First-principles data

When BiSbSe<sub>2</sub>S<sub>2</sub> [Cmc2<sub>1</sub>] is calculated with vdW-DF-cx, the formation energy is -0.3 eV per atom. We ran RPBE on the Ni<sub>3</sub>Ir<sub>2</sub>P<sub>3</sub>(001) surface [I4/mmm] (slab: large) and found that its adsorption energy of H by RPBE is -0.04 eV, its adsorption energy of S by RPBE is 0.03 eV and its adsorption energy of H less that of S by RPBE is -0.07 eV. When BaCaZn [P-3m1] is calculated with DFT-r2SCAN, the volume is 41 Å³ per atom. We ran HSE06+D3 on CuBe<sub>2</sub>GaTe<sub>4</sub> [I-4] and found that its volume is 24 Å³ per atom. When V<sub>5</sub>Mo<sub>2</sub>O<sub>19</sub> [Pm] is calculated with r2SCAN+U, the volume is 15 Å³ per atom. We ran r2SCAN+rVV10 on K<sub>2</sub>S [Amm2] and found that its density is 2.05 g/cm³, its energy above competing phases is 11 meV/atom and its cohesive energy is 2.90 eV/atom. Experimentally, K2S (Fm-3m) has a cohesive energy of 2.89 eV per atom (heats of formation). Experimentally, K2S (fluorite, Fm-3m) has a density of 1.81 g/cm³ (pycnometric). When Co<sub>10</sub>Ni<sub>3</sub>Si<sub>30</sub> [R-3m] is calculated with DFT-r2SCAN, the density is 4.73 g/cm³, the energy above competing phases is 34 meV/atom, the cohesive energy is 5.03 eV/atom and the states at Fermi level is 0.26 per eV per atom. When the CaTaO<sub>3</sub>(001) surface [Pnma] is calculated with DFT-r2SCAN, the surface energy is 1.2 J/m².